Calculated properties

- C$_{12}$H$_{14}$MnN$_4$O$_{14}$ in P$\bar{1}$: r2SCAN+U+rVV10 3d orbital population per Mn atom (occupied states) 5.1, VBM-referenced center of mass of the occupied Mn 3d partial DOS -2.40 eV, 2p orbital population per C atom (occupied states) 2.4, VBM-referenced center of mass of the occupied C 2p partial DOS -6.33 eV, 2p orbital population per O atom (occupied states) 4.7, VBM-referenced center of mass of the occupied O 2p partial DOS -4.66 eV
- In$_2$Mg$_3$Ca in C2/m: DFT-r2SCAN lightness (L*) 87, redness (a*) 0.00, CIELAB b* -1, CIELAB chroma 1
- Ag$_2$NiMg$_5$ in Pbam: DFT-r2SCAN imaginary dielectric function ε$_2$ (interband only) at 0.5 eV 61, imaginary dielectric function ε$_2$ (interband only) at 0.75 eV 31, imaginary dielectric function ε$_2$ (interband only) at 1 eV 28, imaginary dielectric function ε$_2$ (interband only) at 1.25 eV 31, imaginary dielectric function ε$_2$ (interband only) at 1.5 eV 31, imaginary dielectric function ε$_2$ (interband only) at 2 eV 17
- Y$_6$P$_5$Se in C2/m: DFT-r2SCAN orbital-resolved DOS at E$_F$ for Y 4d (eV⁻¹ per Y atom) 0.26, orbital-resolved DOS at E$_F$ for P 3p (eV⁻¹ per P atom) 0.052, orbital-resolved DOS at E$_F$ for Se 4p (eV⁻¹ per Se atom) 0.040
- HfVO4 in P2/c: r2SCAN+U V-projected spin moment magnitude from a calculation with spin-orbit coupling 0.78 μB
- PtSrBa$_4$ in Cmcm: DFT-r2SCAN (remark: elastically unstable) volumetric mass density 4.20 g/cm3
- Ru$_2$CaO$_6$ in P$\bar{3}$1m: DFT-r2SCAN m$_e$* (DOS) 4.5 mₑ, conduction-band effective DOS at room temperature 2.4e+20 cm⁻³, energy offset of the next same-spin conduction band 0.12 eV, hole eff. mass 1.9 mₑ, valence-band density-of-states effective mass 4.5 mₑ, valence-band effective DOS at room temperature 2.4e+20 cm⁻³
- AuHf$_3$C in Pm$\bar{3}$m: DFT-r2SCAN imaginary dielectric function ε$_2$ (interband only) at 0.5 eV 7.5, imaginary dielectric function ε$_2$ (interband only) at 0.75 eV 4.5, imaginary dielectric function ε$_2$ (interband only) at 1 eV 10, imaginary dielectric function ε$_2$ (interband only) at 1.25 eV 13, imaginary dielectric function ε$_2$ (interband only) at 1.5 eV 17, imaginary dielectric function ε$_2$ (interband only) at 2 eV 12